First-principles data

r2SCAN+rVV10 shifted to the HSE06 gap run on monoclinic Tl2KCsI4 (P2/m) finished: refractive index at 589 nm (nearly perpendicular to the bc plane) = 2.06, refractive index at 589 nm (along b) = 2.08, refractive index at 589 nm (at 3° from c) = 2.09
r2SCAN+SOC run on triclinic Tl3B3S10 (P-1) finished: valence spin splitting = 0.00 meV, valence spin splitting coefficient α = 0.00 eV Å, conduction spin splitting = 0.00 meV, conduction spin splitting coefficient α = 0.00 eV Å
r2SCAN run on HfNb6Mo2 (C2/m) finished: permittivity at 633 nm (ε1) = -3.1, permittivity at 633 nm (ε2) = 23
r2SCAN run on Sr2CaPt4Zn3 (P-4m2) finished: interband ε2 (3 eV) = 10, interband ε2 (5 eV) = 5.3
r2SCAN run on triclinic Ga3ZnON3 (P1) finished: distance to the next valence band = 0.00 eV
r2SCAN run on Sc4SiTe2Se (P2/m) finished: field gradient Vzz (Si) = -0.39 ×10²¹ V/m², field gradient's asymmetry (Si) = 0.74, field gradient Vzz (Se) = -1.51 ×10²¹ V/m², field gradient's asymmetry (Se) = 0.69
r2SCAN+rVV10 shifted to the HSE06 gap run on orthorhombic LuO2H2Cl (Pnma) finished: refractive index at long wavelengths = 1.83, electronic permittivity = 3.35, refractive index at 589 nm = 1.85, birefringence at long wavelengths = 0.054, birefringence at 589 nm = 0.056, Abbe number = 56
r2SCAN run on SrYPt2 (P4/mmm) finished: mean Bader basin volume (Sr) = 18.3 Å³, mean Bader basin volume (Y) = 14.1 Å³, mean Bader basin volume (Pt) = 29.6 Å³
r2SCAN+rVV10 run on triclinic C14H14N2O4S (P-1) finished: mean Bader charge (C) = 0.03 e, mean Bader charge (H) = 0.10 e, mean Bader charge (O) = -0.94 e, mean Bader charge (N) = -0.58 e, mean Bader charge (S) = 3.15 e
r2SCAN run on orthorhombic MnCa2Se3 (Pnma) finished: energy of formation = -1.77 eV per atom
r2SCAN run on tetragonal Rh2Mg2Si (P4/mbm) finished: elastic constant (C11) = 225 GPa, elastic constant (C12) = 163 GPa, elastic constant (C13) = 64.3 GPa, elastic constant (C33) = 174 GPa, elastic constant (C44) = 46.0 GPa, elastic constant (C66) = 99.5 GPa
r2SCAN run on rhombohedral Al7Au3Er (R-3c) finished: nearest neighbours (Au–Al) = 2.57 Å, nearest neighbours (Er–Au) = 3.22 Å
r2SCAN+rVV10 run on triclinic MgB3O3(OH)5·5H2O (P-1) finished: gap slope with pressure = 123 meV/GPa, theoretical gap slope with log volume = -5.33 eV, theoretical least direct gap slope with log volume = -5.83 eV, hydrostatic bulk modulus = 43.2 GPa
r2SCAN run on Pb6(Te2O6)(TeO3)2Br4 (C2/m) finished: mean Bader charge (Pb) = 1.43 e, mean Bader charge (Te) = 2.28 e, mean Bader charge (Br) = -0.71 e, mean Bader charge (O) = -1.24 e
r2SCAN+rVV10 shifted to the HSE06 gap run on C4H10Cl3N2O2U (P-1) finished: onset of direct absorption at 1 per μm = 3.10 eV, theoretical onset above band gap = 0.01 eV, onset of direct absorption at 10 per μm = 3.78 eV, direct absorption at 589 nm = 0.00 per μm, efficiency of an ideal solar cell 0.5 μm thick by direct absorption = 2.9 %
r2SCAN run on orthorhombic Rh6Mn5Ti (Cmmm) finished: site moments (Ti) = -0.23 μB